First-principles data

Task: estimate the r²SCAN+rVV10, against HSE06's band edges result for W incorporated on the As sublattice in realgar (arsenic(II) sulfide).
Answer: donor level below the CBM 1.47 eV, acceptor energy level E_A measured from the top of the valence band 1.55 eV and min(E_T − E_V, E_C − E_T) for the deepest defect level 0.78 eV